Computed values

trigonal HfMnSb2 (P-3m1), (10-10)-oriented surface, 10.3-Å-thick slab by DFT-HSE06 => density of states within about 0.2 eV of the Fermi energy 0.342 states/eV per atom, spin polarization ratio near the Fermi energy -3.01 %, maximum atom-resolved spin moment 4.271 μ_B
VNi2Ge (P21/m), (010) surface, 5.7 Å film by r2SCAN-L => density of states within about 0.2 eV of the Fermi energy 1.046 states/eV per atom
beta-iron monoboride (Pnma), (001)-oriented surface, 5.9-Å-thick slab by DFT (LDA) => density of states within about 0.2 eV of the Fermi energy 0.633 states/eV per atom, spin polarization ratio near the Fermi energy -53.43 %, maximum atom-resolved spin moment 1.971 μ_B
cubic ZnMoZrHf (F-43m) by DFT-PBEsol => density of states within about 0.2 eV of the Fermi energy 0.879 states/eV per atom, mean carrier speed at the Fermi energy 3.765 10⁵ m/s, arithmetic mean of the Voigt and Reuss shear moduli 44.88 GPa, E_Hill 122.1 GPa, elastic stiffness coefficient c11 185.2 GPa, elastic stiffness coefficient c12 126.0 GPa